Crystal & Symmetry & Case & Functional & Remark & Result \\
\hline
Ru-Ni-Al compound RuNi$_4$Al$_5$ & No. 83 & neutral Al vacancy (14-fold site), periodic cell with 30 atoms & HSEsol & - & electronic DOS in a window of about ±0.4 eV centered on the Fermi energy 0.350 states/eV per atom \\
tungsten molybdenum selenide WMo$_2$Se$_6$ & - & neutral Mo vacancy (site 1 of 2) in a sheet, periodic cell with 27 atoms & LAK & - & E$_{vac}$ − E$_F$ 5.0 eV \\
sodium bismuth titanate & No. 99 & neutral Ti vacancy, pure-element reservoirs, 40-atom supercell & r²SCAN+D3(BJ)-ATM & - & defect formation enthalpy ΔH$_f$ 12.8 eV \\
ordered Mg$_{0.25}$Hg$_{0.75}$Te & No. 31 & neutral Te vacancy (site 1 of 3), pure-element reservoirs, 32-atom supercell & DFT-PBEsol & - & defect formation enthalpy ΔH$_f$ 1.6 eV \\
hexagonal perovskite barium nickelate & - & - & PBE0 & - & calculated maximum bandgap in the neighbourhood of the Fermi energy 4.004 eV; calculated HOMO-LUMO energy gap ΔE$_{HL}$ 4.004 eV \\
lead tin sulfide Pb$_6$SnS$_7$ & No. 71 & neutral Pb vacancy (site 3 of 3), periodic cell with 28 atoms & DFT-HSE06 & - & calculated maximum bandgap in the neighbourhood of the Fermi energy 0.776 eV; calculated HOMO-LUMO energy gap ΔE$_{HL}$ 0.776 eV \\
Zr-Ta-Al compound ZrTa$_2$Al$_4$ & No. 139 & - & PET-OMat-S (machine-learned potential) & - & compression modulus 128 GPa \\
La2NiCuSi4 & C2 & - & DFT-r2SCAN & - & a-axis length 4.250 Å; unit-cell parameter b 16.78 Å; c 4.112 Å \\
magnesium orthosilicate & No. 70 & (001)-oriented surface, 13.5 Å thin film & DFT-PBEsol & - & CBM depth below vacuum 3.4 eV \\
Cd3ZnTe4 & Pm & neutral Cd vacancy (site 3 of 3), 32-atom cell & DFT-HSE06 & doubtful: the moment doesn't fit the electron count, so bands are partly filled on this k-mesh & calculated maximum bandgap in the neighbourhood of the Fermi energy 1.430 eV; calculated HOMO-LUMO energy gap ΔE$_{HL}$ 0.000 eV; net spin magnetic moment per cell 1.25 μB; highest spin magnetic moment among all atomic sites 0.205 μB \\
Sr-Mg-In compound Sr$_5$MgIn$_4$ & - & (110) slab, thickness ~9 Å, Ga replacing the outermost In atoms & DFT-r2SCAN & - & E$_{vac}$ − E$_F$ 3.0 eV \\
cesium rubidium aluminum chloride Cs$_2$RbAlCl$_6$ & No. 225 & neutral native Cl interstitial, periodic cell with 30 atoms & DFT-PBEsol & - & net spin magnetic moment per cell 1 μB; highest spin magnetic moment among all atomic sites 0.485 μB \\
indium monotelluride & No. 225 & Sb atom occupying an In lattice site, dopant: Sb, 12.5% & DFT-r2SCAN & doubtful: the k-mesh, or the interpolation on it, may be too coarse & relative variation of the volume per atom 1.563 % \\
Ti3Ta2NbRu6 & I4mm & neutral Ti vacancy (site 3 of 3), 24-atom cell, from the pure elements & SevenNet-0 (machine-learned potential) & - & defect formation enthalpy ΔH$_f$ 2.5 eV \\
AuCu3-type Sn$_3$Yb & - & (111)-oriented surface, 8.0 Å thin film & DFT-r2SCAN & - & electronic DOS in a window of about ±0.2 eV centered on the Fermi energy 0.546 states/eV per atom \\
Mn-Fe-Pt compound MnFe$_3$Pt & No. 42 & - & PBEsol+DMFT & doubtful: the cells may differ in a second way, such as a distortion that only some of them made, so their differences needn't come from the stated change & largest long-lived d-shell local moment in the paramagnetic state 3.272 μB; largest instantaneous d-shell magnetic moment 3.500 μB \\
TaPd & P4/nmm & Li substituting for Pd, 1 in 16 & PET-OMAD-S (machine-learned potential) & - & energy of substitution 1.2 eV \\
CrCo5Ga4 & P4/mmm & - & PET-OMat-S (machine-learned potential) & - & compression modulus 176 GPa \\
indium gallium aluminum phosphide InGaAlP$_3$ & No. 6 & Pb atom occupying a Ga lattice site (site 1 of 2), site fraction 1/4 & vdW-DF-cx & doubtful: it includes the strain energy of another functional's geometry & energy of substitution 2.0 eV \\
La-Pt-Cu-Ga compound LaPt$_4$CuGa$_2$ & No. 166 & Zn atom occupying a Ga lattice site, dopant: Zn, 12.5% & SG4 & - & electronic DOS in a window of about ±0.4 eV centered on the Fermi energy 0.433 states/eV per atom \\
beryllium zinc mercury telluride BeZn$_2$Hg$_2$Te$_5$ & No. 1 & - & SevenNet-l3i5 (machine-learned potential) & - & compression modulus 42 GPa \\
Hg$_4$MgSe$_2$S$_2$Te & No. 5 & - & DFT-r2SCAN & - & average distance from S to its 4 nearest neighbors 2.549 Å; average distance from Se to its 4 nearest neighbors 2.670 Å \\
cesium cobalt oxide CsCo$_3$O$_6$ & No. 12 & - & SevenNet-l3i5 (machine-learned potential) & - & softest optical mode frequency at q = 0 (negative if unstable) 31.46 1/cm \\
SrCaCd2P3 & Cm & - & DFT-HSE06 & - & volume 24 A^3/atom \\
LiCsTeCl$_6$ & No. 149 & (11$\bar{2}$0)-oriented surface, 6.6 Å thin film & HSE03 & - & calculated band gap E$_g$ 2.4 eV \\
SnSb$_2$Te$_4$ & No. 166 & Au atom occupying a Sb lattice site, site fraction 1/8 & rVV10 & - & energy of substitution 0.8 eV \\
ordered PdSe$_{0.5}$S$_{1.5}$ & No. 4 & (100)-oriented surface, 11.5 Å thin film & MS-PBEl & doubtful: it includes the strain energy of another functional's geometry & surface formation energy 0.5 J m⁻² \\
hafnium titanium nitride HfTi$_2$N & No. 65 & Cr atom occupying a Ti lattice site, site fraction 1/18 & WC & doubtful: it includes the strain energy of another functional's geometry & energy of substitution 1.2 eV \\
barium silver phosphide BaAg$_6$P$_2$ & No. 123 & neutral P vacancy, periodic cell with 36 atoms & r²SCAN-L & - & electronic DOS in a window of about ±0.4 eV centered on the Fermi energy 0.247 states/eV per atom \\
Y-Rh-Au compound Y$_4$Rh$_3$Au & No. 123 & neutral Y vacancy (8-fold site), periodic cell with 32 atoms & DFT-r2SCAN & - & electronic DOS in a window of about ±0.4 eV centered on the Fermi energy 0.522 states/eV per atom \\
Pd-In compound Pd$_2$In$_3$ & No. 164 & Ni atom occupying an In lattice site (6-fold site), site fraction 1/18 & DFT-PBEsol & doubtful & energy of substitution 1.6 eV \\
wolframite-type gallium tantalate & - & Hf atom occupying a Ga lattice site, dopant: Hf, 25% & DFT-r2SCAN & - & a-axis length 4.654 Å; unit-cell parameter b 5.621 Å; c 5.045 Å; mean dopant-site bond length (CN = 6) 2.070 Å; relative variation of the volume per atom 3.766 % \\